Calculated properties

Task: estimate the r²SCAN+rVV10 result for ZnBe3Te4 in P-43m.
Answer: net magnetic moment 0.0 μB per atom

Q: What does r²SCAN+U give for Cu(NO3)2 in Cmc21?
A: The net magnetic moment is 0.0 μB per atom.

Task: estimate the r2SCAN result for LiYbYWO6 in P21.
Answer: shear modulus 62 GPa and Young's modulus 160 GPa

Task: estimate the r²SCAN+rVV10 result for SrHo2Te4 in Pnma.
Answer: density 6.56 g/cm³ and energy above competing phases -3 meV/atom

Task: estimate the PBEsol result for Ta6Nb3Hg3N4 in P-31m.
Answer: density 14.21 g/cm³, energy above competing phases 40 meV/atom and states at Fermi level 0.39 per eV per atom

Task: estimate the PBEsol result for Rb4SrZr8W52Bi8 in P4/mmm.
Answer: volume 22 Å³ per atom

Q: What does r2SCAN give for MnFe3GeTe2 in P63/mmc (remark: the magnetic order is undecided)?
A: The net magnetic moment is 0.5 μB per atom.

Task: estimate the r2SCAN result for a neutral Ti monovacancy (VTi) in Zr4Ti7SbO24 in P1 (Ti-rich regime).
Answer: formation energy 5.5 eV

Q: What does r2SCAN give for TbNiIrAs2 in P4/nmm?
A: The bulk modulus is 158 GPa.

Task: estimate the r2SCAN result for Zr10MnSb5 in I422.
Answer: net magnetic moment 0.0 μB per atom

Q: What does r²SCAN+rVV10 give for InGa3Sb3As in P63mc?
A: The bulk modulus is 56 GPa.

Task: estimate the r2SCAN result for Ni26Pt6Ge30BAs in Pm.
Answer: volume 14 Å³ per atom

Q: What does r2SCAN give for the (10-10) surface of Be3TaN3 in P63/mmc?
A: The surface energy is 2.0 J/m².

Q: What does r2SCAN give for Y4SiTe4 in I4/m?
A: The volume is 32 Å³ per atom.

Q: What does r2SCAN give for Ni3IrO6 in R3?
A: The density is 7.94 g/cm³, the energy above competing phases is 36 meV/atom, the cohesive energy is 4.85 eV/atom and the states at Fermi level is 0.21 per eV per atom.

Task: estimate the r2SCAN result for BaThTa4Si4C2 in P4/mmm.
Answer: net magnetic moment 0.0 μB per atom